Computed values

1. Ca3InGa [Cmcm], (001) surface, 5.3 Å film: r²SCAN work function Φ 3.0 eV
2. tetragonal Pt₂Ni₃Al₅ [P4/mmm], (110) surface plane, 8.3 Å slab: optPBE-vdW (remark: doubtful: it includes the strain energy of another functional's geometry) surface formation energy 1.3 J m⁻²
3. Co4ZnGa3 [P4/mmm], (110) surface, 8.0 Å film: PBEsol mean nearest-neighbour distance 2.414 Å, separation of the film's two opposite outermost atomic planes 6.430 Å, shortest interatomic contact 2.355 Å
4. monoclinic AgNiO₂ (silver nickelate) [C2/c], (001) surface plane, 7.4 Å slab: PBEsol DOS within ~0.2 eV of EF 0.312 states/eV per atom, degree of spin polarisation around EF 23.39 %, largest atomic spin magnetic moment 0.663 Bohr magnetons
5. monoclinic Cd₂HgZn₂Te₅ [Cm]: HSE06 theoretical widest band gap in the vicinity of the Fermi level 1.094 eV, theoretical energy gap between occupied and unoccupied states 1.094 eV
6. stannite-type Cu₂HgSnTe₄, Ge on the Te site, 1 in every 16 substituted: LDA (remark: doubtful: it includes the strain energy of another functional's geometry) energy of substitution 1.2 eV
7. tetragonal La₃ZnIn₂ [P4/mmm], (110) surface plane, 10.6 Å slab: HSE06 DOS within ~0.2 eV of EF 0.609 states/eV per atom
8. orthorhombic La₄CoBi₂ [Cmmm]: PBEsol bulk modulus K 51 GPa
9. tetragonal Pd₂AuCu₃ [P4/mmm]: r2SCAN+rVV10 V/N 13 Å^3/atom
10. triclinic SnGe₄Si [P1]: MGGAC DOS within ~0.4 eV of EF 0.006 states/eV per atom
11. rhombohedral TaNb₂WC₄ [R3m]: HSEsol DOS within ~0.2 eV of EF 0.291 states/eV per atom
12. tetragonal TiNi₅Cu₂ [I4/mmm]: PBEsol single-crystal elastic constant C33 255.1 GPa, single-crystal elastic constant C44 130.2 GPa, ν_VRH 0.318, speed of sound (longitudinal, polycrystalline) 6.029 km/s, transverse sound velocity vt of the polycrystalline aggregate 3.118 km/s, elastic Debye temperature θD 466.6 K
13. orthorhombic Ba₂PtAuAl₄ [Amm2], (010) surface plane, 8.5 Å slab: HSE06 (remark: doubtful: it includes the strain energy of another functional's geometry) surface formation energy 1.0 J m⁻²
14. V2AlC MAX phase [P63/mmc]: HISS DOS within ~0.4 eV of EF 0.411 states/eV per atom
15. rhombohedral Y₂GaTe [R3̄m], Sc on the Y site, 1 in every 14 substituted: PET-OMat-S (machine-learned potential) energy of substitution 0.4 eV
16. Pb2HgSnTe4 [P2/m]: r2SCAN-L (remark: doubtful: it includes the strain energy of another functional's geometry) enthalpy of formation -0.3 eV/atom
17. monoclinic Tl₂ReCl₂Br₄ [C2/m]: HSE06 (remark: not the ground state) net magnetic moment μ 0.3 μ_B/atom
18. triclinic Mg₂Pb₆Te₅SSe₂ [P1]: MACE-MPA-0 (machine-learned potential) enthalpy of formation -0.6 eV/atom
19. rhombohedral BaMgPdZn [R3m], Ca on the Mg site, 1 in every 8 substituted: r2SCAN+D3(BJ) energy of substitution 0.5 eV
20. orthorhombic Y₂MnPt₃Al₄ [C222], Cd on the Al site (site 2 of 3), 1 in every 12 substituted: HSE12s DOS within ~0.4 eV of EF 0.490 states/eV per atom, degree of spin polarisation around EF -3.28 %, net magnetic moment of the simulation cell (spin only) 11.85 Bohr magnetons, largest atomic spin magnetic moment 4.348 Bohr magnetons
21. NaMnCl3 [R-3], (10-11) surface, 5.4 Å film: r²SCAN valence band maximum below the vacuum level 5.8 eV
22. orthorhombic TaMoSe₄ [Pmma], two-dimensional crystal, 3L: rVV10 DOS within ~0.2 eV of EF 0.615 states/eV per atom
23. monoclinic Ru₅Rh [Cm], (010) surface plane, 4.0 Å slab: PBEsol work function Φ 4.6 eV
24. Mg2Si [Pnma], As substituting for Si, 1 in 16: r²SCAN energy of substitution -1.5 eV